Simulation summary

HSE06 hybrid DFT gives O vacancy with added N near the amorphous SiO2/amorphous InGaZnO4 interface (within non-crystalline InGaZnO4, 1.2 Å from interface no. 2) (remark: one site in one model) a net spin moment (charge state -1) of 0.00 μB, a length of the N atom's shortest bond, to Zn (charge state -1) of 2.026 Å and an intrinsic atomic orbital (IAO) charge of the N atom (charge state -1) of -1.10 e.

HSE06 hybrid DFT predicts that interstitially incorporated H close to where the SiO2 film meets the 4H-SiC(1-100) substrate (within amorphous SiO2, 5.6 Å off interface 2, attached to 1 O in charge state q = +1, to 1 Si in charge state q = -1) (remark: one site in one model; the H stays a proton, with its electrons on the stack's own atoms) has a net spin moment (charge state 0) of 1 μB, a length of the H atom's shortest bond, to O (charge state 0) of 0.959 Å, an intrinsic atomic orbital (IAO) charge of the H atom (charge state 0) of 0.41 e and a largest Hirshfeld spin of one atom, on Si (charge state 0) of 0.61 μB.

HSE06 hybrid DFT gives a Si dangling bond (backed by three Si, a model of the Pb1 centre) with added S near the interface of Si(001)/SiO2 interface (z = 0.7 Å into Si, with z = 0 at interface 2) (remark: one site in one model; the passivant also bonds to other atoms) a net spin moment (charge state +1) of 0.00 μB, a length of the S atom's shortest bond, to Si (charge state +1) of 2.154 Å and an intrinsic atomic orbital (IAO) charge of the S atom (charge state +1) of -0.37 e.

HSE06 hybrid DFT predicts that O vacancy with added H near the amorphous Al2O3/amorphous InGaZnO4 interface (within non-crystalline Al2O3, 0.4 Å from interface no. 2) (remark: one site in one model; the passivant doesn't stay bonded at the defect) has a net spin moment (charge state +2) of 1 μB, a length of the H atom's shortest bond, to O (charge state +2) of 0.985 Å, an intrinsic atomic orbital (IAO) charge of the H atom (charge state +2) of 0.38 e and a largest Hirshfeld spin of one atom, on In (charge state +2) of 0.37 μB.